Formula	Symmetry	Case	Theory	Remark	Result
YPd	Cmcm, #63	-	RPBE + Boltzmann transport	the same calculation in r2SCAN missed its lab check	ρ$_a$(295 K), phonon-limited 15.1 μΩ-cm; ρ$_{ph}$ along the b axis at 295 K 24.6 μΩ-cm; electron-phonon resistivity at 295 K along [001] 10.2 μΩ-cm; average electrical resistivity over crystal directions at 295 K, phonon scattering only 14.7 μΩ-cm
Cu2As	P4/nmm	-	RPBE + Boltzmann transport	the same calculation in r2SCAN missed its lab check	ρ$_a$(295 K), phonon-limited 16.0 μΩ-cm; electron-phonon resistivity at 295 K along [001] 20.0 μΩ-cm; average electrical resistivity over crystal directions at 295 K, phonon scattering only 17.1 μΩ-cm
AlB2-type vanadium diboride	-	-	r²SCAN + Boltzmann transport with electron-phonon scattering	this method missed its lab check	ρ$_a$(295 K), phonon-limited 9.00 μΩ-cm; electron-phonon resistivity at 295 K along [001] 6.29 μΩ-cm; phonon-limited resistivity 3/Tr(σ) at 295 K 7.87 μΩ-cm; carrier mean free path of the electrons at 295 K, as the ρλ product over the electron-phonon resistivity 9.17 nm
Ni$_2$ScAl	Fm$\bar{3}$m, #225	-	PBEsol + Boltzmann transport with electron-phonon scattering	the same calculation in r2SCAN missed its lab check	intrinsic (phonon-limited) resistivity ρ at 295 K 12.9 μΩ-cm; carrier mean free path of the electrons at 295 K, as the ρλ product over the electron-phonon resistivity 6.87 nm
hafnium lead carbide MAX phase	-	-	r²SCAN + Boltzmann transport	this method missed its lab check	ρ$_a$(295 K), phonon-limited 12.4 μΩ-cm; electron-phonon resistivity at 295 K along [001] 51.4 μΩ-cm; average electrical resistivity over crystal directions at 295 K, phonon scattering only 16.6 μΩ-cm
Heusler LuCu$_2$In	-	-	r²SCAN+SOC + Boltzmann transport	the same calculation in r2SCAN missed its lab check	intrinsic (phonon-limited) resistivity ρ at 295 K 14.2 μΩ-cm; intrinsic (phonon-limited) resistivity ρ at 373 K 18.0 μΩ-cm; intrinsic (phonon-limited) resistivity ρ at 673 K 31.9 μΩ-cm
B2 MgRh	-	-	RPBE + Boltzmann transport with electron-phonon scattering	the same calculation in r2SCAN missed its lab check	intrinsic (phonon-limited) resistivity ρ at 295 K 5.00 μΩ-cm; carrier mean free path of the electrons at 295 K, as the ρλ product over the electron-phonon resistivity 16.1 nm
hcp magnesium	-	-	r²SCAN + Boltzmann transport with electron-phonon scattering	-	ρ$_a$(295 K), phonon-limited 4.30 μΩ-cm; electron-phonon resistivity at 295 K along [001] 3.63 μΩ-cm; phonon-limited resistivity 3/Tr(σ) at 295 K 4.05 μΩ-cm; carrier mean free path of the electrons at 295 K, as the ρλ product over the electron-phonon resistivity 25.8 nm
L12 Al3Sc	Pm-3m	-	PBEsol + Boltzmann transport with electron-phonon scattering	the same calculation in r2SCAN missed its lab check	intrinsic (phonon-limited) resistivity ρ at 295 K 6.19 μΩ-cm; carrier mean free path of the electrons at 295 K, as the ρλ product over the electron-phonon resistivity 21.1 nm
CaGe	Cmcm, #63	unit cell chosen so that c < a < b	RPBE + Boltzmann transport with electron-phonon scattering	the same calculation in r2SCAN missed its lab check	ρ$_a$(295 K), phonon-limited 34.9 μΩ-cm; ρ$_{ph}$ along the b axis at 295 K 68.0 μΩ-cm; electron-phonon resistivity at 295 K along [001] 24.1 μΩ-cm; phonon-limited resistivity 3/Tr(σ) at 295 K 35.4 μΩ-cm; carrier mean free path of the electrons at 295 K, as the ρλ product over the electron-phonon resistivity 7.48 nm
nickeline (NiAs)	P63/mmc	-	r²SCAN + Boltzmann transport with electron-phonon scattering	this method missed its lab check; the lattice has imaginary phonons at 295 K in one or more functionals	ρ$_a$(295 K), phonon-limited 14.6 μΩ-cm; electron-phonon resistivity at 295 K along [001] 14.9 μΩ-cm; phonon-limited resistivity 3/Tr(σ) at 295 K 14.7 μΩ-cm; carrier mean free path of the electrons at 295 K, as the ρλ product over the electron-phonon resistivity 5.80 nm
Al$_5$W	P6$_3$22, #182	-	r²SCAN + Boltzmann transport	this method missed its lab check	ρ$_a$(295 K), phonon-limited 9.66 μΩ-cm; electron-phonon resistivity at 295 K along [001] 13.8 μΩ-cm; average electrical resistivity over crystal directions at 295 K, phonon scattering only 10.7 μΩ-cm